1. SnPd₄Sb₁₂ (space group Im3̄, No. 204): r2SCAN+rVV10 distance between the nearest palladium and antimony atoms 2.69 Å, distance between the nearest tin and antimony atoms 3.54 Å
2. Zn₄Ag₇Cu (space group P1̄, No. 2): r2SCAN distance between the nearest copper and zinc atoms 2.58 Å, first-neighbor distance r(Zn–Zn) 2.60 Å, distance between the nearest silver and zinc atoms 2.67 Å, distance between the nearest copper and silver atoms 2.68 Å
3. Ca6Ge2O (space group P21/c): r2SCAN distance between the nearest calcium and oxygen atoms 2.40 Å, distance between the nearest calcium and germanium atoms 3.00 Å
4. Bi₂LaSb₂ (space group Cmcm, No. 63): r2SCAN+rVV10 distance between the nearest bismuth and antimony atoms 3.13 Å, first-neighbor distance r(Sb–Sb) 3.16 Å, first-neighbor distance r(Bi–Bi) 3.18 Å, distance between the nearest lanthanum and antimony atoms 3.29 Å
5. Cd₂Rb₃O₄ (space group C2/m, No. 12): r2SCAN distance between the nearest cadmium and oxygen atoms 2.11 Å, distance between the nearest rubidium and oxygen atoms 2.79 Å
6. TlRbO (space group C2/m, No. 12): r2SCAN+rVV10 distance between the nearest thallium and oxygen atoms 2.33 Å, distance between the nearest rubidium and oxygen atoms 2.79 Å
7. CaPt2Ge2 (space group C2/m): r2SCAN distance between the nearest platinum and germanium atoms 2.50 Å, distance between the nearest calcium and germanium atoms 3.05 Å
8. PaNp5S6 (space group C2/m): r2SCAN distance between the nearest protactinium and sulfur atoms 2.79 Å, distance between the nearest neptunium and sulfur atoms 2.81 Å
9. Pu₂K₂Br₇ (space group Cmmm, No. 65): r2SCAN+rVV10 distance between the nearest plutonium and bromine atoms 3.00 Å, distance between the nearest potassium and bromine atoms 3.19 Å
10. Al₂RhFe (space group P4/mmm, No. 123): r2SCAN distance between the nearest rhodium and aluminum atoms 2.56 Å, distance between the nearest iron and aluminum atoms 2.57 Å
11. AgRhCa₂ (space group Fm3̄m, No. 225): r2SCAN distance between the nearest calcium and silver atoms 3.05 Å, distance between the nearest calcium and rhodium atoms 3.05 Å
12. Mg2CoSn2 (space group C2/c): r2SCAN distance between the nearest cobalt and tin atoms 2.51 Å, distance between the nearest magnesium and cobalt atoms 2.73 Å
13. AlPd₅Ge (space group P4/mmm, No. 123): r2SCAN distance between the nearest palladium and germanium atoms 2.50 Å, distance between the nearest palladium and aluminum atoms 2.73 Å, first-neighbor distance r(Pd–Pd) 2.73 Å
14. HgCa₂Cl₆ (space group C2/m, No. 12): r2SCAN+rVV10 distance between the nearest mercury and chlorine atoms 2.69 Å, distance between the nearest calcium and chlorine atoms 2.72 Å
15. UGd₂O₆ (space group Immm, No. 71): r2SCAN distance between the nearest uranium and oxygen atoms 2.15 Å, distance between the nearest gadolinium and oxygen atoms 2.36 Å
16. Al₃GdEuO₇ (space group P2₁, No. 4): r2SCAN distance between the nearest aluminum and oxygen atoms 1.73 Å, distance between the nearest gadolinium and oxygen atoms 2.36 Å, distance between the nearest europium and oxygen atoms 2.52 Å
17. V2IBr5 (space group P1): r2SCAN+U+rVV10 distance between the nearest vanadium and bromine atoms 2.51 Å, distance between the nearest vanadium and iodine atoms 2.71 Å
18. HfTa5Mn4 (space group P4/mmm): r2SCAN distance between the nearest tantalum and manganese atoms 2.63 Å, distance between the nearest hafnium and tantalum atoms 3.00 Å
19. CuMnAcH₆ (space group P6̄m2, No. 187): r2SCAN distance between the nearest manganese and hydrogen atoms 1.72 Å, distance between the nearest copper and hydrogen atoms 1.76 Å, distance between the nearest actinium and hydrogen atoms 2.62 Å
20. Bi₂AuPd₈ (space group C2/m, No. 12): r2SCAN distance between the nearest palladium and bismuth atoms 2.72 Å, first-neighbor distance r(Pd–Pd) 2.74 Å, distance between the nearest palladium and gold atoms 2.79 Å
21. MnOAt₂ (space group C2/m, No. 12): r2SCAN+U+rVV10 distance between the nearest manganese and oxygen atoms 1.78 Å, distance between the nearest manganese and astatine atoms 2.82 Å
22. HfIn₂O₅ (space group Pnma, No. 62): r2SCAN distance between the nearest hafnium and oxygen atoms 1.94 Å, distance between the nearest indium and oxygen atoms 2.14 Å
23. Rh₂Co₃ (space group Immm, No. 71): r2SCAN first-neighbor distance r(Co–Co) 2.54 Å, distance between the nearest cobalt and rhodium atoms 2.55 Å
24. Y2InS (space group R3m): r2SCAN+rVV10 distance between the nearest yttrium and sulfur atoms 2.70 Å, distance between the nearest yttrium and indium atoms 3.25 Å
25. CdNi₄P₃ (space group Imm2, No. 44): r2SCAN distance between the nearest nickel and phosphorus atoms 2.18 Å, distance between the nearest nickel and cadmium atoms 2.73 Å
26. Sn₂Co₂Y₂C (space group C2/m, No. 12): r2SCAN distance between the nearest cobalt and carbon atoms 1.70 Å, distance between the nearest cobalt and tin atoms 2.48 Å, distance between the nearest yttrium and carbon atoms 2.67 Å
27. WTl₃I₂Cl₆ (space group P1̄, No. 2): r2SCAN+U+rVV10 distance between the nearest tungsten and chlorine atoms 2.28 Å, distance between the nearest thallium and chlorine atoms 3.10 Å, distance between the nearest thallium and iodine atoms 3.43 Å
28. Ag₈Pt (space group I4/mmm, No. 139): r2SCAN first-neighbor distance r(Ag–Ag) 2.85 Å, distance between the nearest platinum and silver atoms 2.87 Å
29. CuDy₂RbS₄ (space group Cmcm, No. 63): r2SCAN distance between the nearest copper and sulfur atoms 2.33 Å, distance between the nearest dysprosium and sulfur atoms 2.70 Å, distance between the nearest rubidium and sulfur atoms 3.20 Å
30. ammonium tin tribromide (NH₄SnBr₃) (space group R3, No. 146): r2SCAN+rVV10 distance between the nearest nitrogen and hydrogen atoms 1.03 Å, distance between the nearest hydrogen and bromine atoms 2.43 Å, distance between the nearest tin and bromine atoms 2.75 Å
31. Ni₂Hf₄S (space group C2/m, No. 12): r2SCAN first-neighbor distance r(Ni–Ni) 2.45 Å, distance between the nearest hafnium and sulfur atoms 2.49 Å
32. ZnMnGa4Se8 (space group C2): r2SCAN+rVV10 distance between the nearest gallium and selenium atoms 2.41 Å, distance between the nearest zinc and selenium atoms 2.47 Å, distance between the nearest manganese and selenium atoms 2.52 Å